[r2SCAN+rVV10] α-cristobalite SiO₂(101) surface with 4.9 single silanol groups per nm², Mo atom (in Cl3H2MoN; bonded to N and 3 Cl, and to O of the surface) of the adsorbed product of the step O-MoCl4* + NH3 → O-MoCl3(NH2)* + HCl (earlier: MoCl5 binds at O-H and loses Cl as HCl), adsorbed at an areal density of 0.61/nm² (remark: the product may have lower forms): length of the Mo–N bond = 1.92 Å, minimum Mo–Cl bond length = 2.28 Å, maximum Mo–Cl bond length = 2.41 Å, Mo–O bond length to the surface = 1.80 Å, height relative to the topmost heavy atom of the surface before adsorption = 1.3 Å
[DFT (LDA)] wurtzite AlN with Ca on 8.33% of the cation sites and O on 8.33% of the anion sites, stress-free, Al₄₄Ca₄N₄₄O₄ SQS supercell, one configuration: longitudinal sound velocity v33^D = 10.16 km s⁻¹
[DFT (r2SCAN)] amorphous In-Ga-Zn oxide (In:Ga:Zn = 2:1:1), In atom (bonded to 6 O; 2.54 Å from the defect) at interstitial H (charge +1; as a hydroxyl; nearest metals Ga at 2.4 Å, In at 2.5 Å, Zn at 2.6 Å, In at 2.6 Å and Zn at 3.0 Å) (remark: not checked against measurements; a learned potential made the glass; without the cell's charged background, about 0.2 eV higher per unit of positive charge; with the core hole its sign may differ): In 1s binding energy shift in the initial-state approximation, relative to the In mean in the pristine film = 0.48 eV, initial-state indium 1s core-electron binding energy minus that of the same atom without the defect = 0.01 eV
[r2SCAN+rVV10] Mg_Al at the 180° domain wall parallel to (101̄0) in hexagonal wurtzite AlN, zigzag IDB* kept flat while moving past a defect of charge -1, one per 94 Å² of wall, crystal biaxially strained by +4% in the basal plane (remark: not checked against measurements; uncorrected for its images' field, which can attract the wall): domain-wall step barrier through the defect, easier direction = 1.855 eV, migration barrier for the domain-wall step through the defect, harder direction = 2.066 eV, overall energy barrier for the domain wall to pass the defect, easier direction = 2.156 eV, maximum cumulative energy rise as the domain wall passes the defect, harder direction = 2.168 eV
[LAK on r2SCAN geometries] gallium zinc oxide (amorphous, 2 Ga per 1 Zn), O atom (bonded to 2 Ga and 1 Zn; 2.86 Å from the defect) at an O vacancy holding two H (charge 0; as two H on metals; the missing O was bonded to 3 Ga; nearest metals Ga at 1.6 Å, Ga at 2.2 Å, Ga at 3.1 Å, Zn at 3.2 Å and Ga at 3.3 Å) (remark: such values missed their lab check; a learned potential made the glass): C_Q (e²qQ/h) of ¹⁷O = 5.49 MHz
[hybrid DFT (HSE06)] beta-Ga₂O₃, P on the O site (PO), charge +2, spin 1/2, on the O site with 3 Ga at a mean 1.91 Å, about C1 symmetry, nucleus: O with 3 Ga at 1.84 to 1.99 Å, 2.87 Å from the atom with the most spin (remark: this charge is never the stable one): l = 1 component of the spin population in the atom's PAW sphere = 0.045 electrons
[PBEsol on r2SCAN geometries] cubic Mo [#229], Mo-site In at the energy barrier top for 1/2[111̄] shear on (112) (remark: not checked against measurements): ΔE_seg (site adjacent to the fault plane, nearest position, negative = segregation favored) = -0.744 eV
[r2SCAN with half a core hole] non-crystalline InGaZnO₄ formed by cooling at 270 kelvin per picosecond, O atom (of a hydroxyl; neighbours Zn at 2.09 Å (which has 4 O), In at 2.18 Å (5 O), In at 2.23 Å (5 O); H at 1.027 Å; 1.03 Å from the defect) at interstitial H (charge +1; as a hydroxyl; nearest metals In at 2.4 Å, In at 2.6 Å, Zn at 2.8 Å, Zn at 2.8 Å and Ga at 2.8 Å), convolved with a 1 eV broadening function, energies calibrated on the observed peak of ZnO (remark: such values missed their lab check; a learned potential made the glass): O K-edge XANES onset energy at σ = 0.25 Mb = 532.80 eV, centre of gravity of the oxygen K-edge X-ray absorption spectrum over 528–548 eV = 540.07 eV, O K-edge XAS peak position (1st of 4 peaks) = 534.6 eV, O K-edge absorption peak energy (2nd of 4 peaks) = 537.8 eV, energy position of peak 3 of 4 in the O K-edge absorption spectrum = 541.7 eV, energy position of peak 4 of 4 in the O K-edge X-ray absorption near-edge structure = 545.9 eV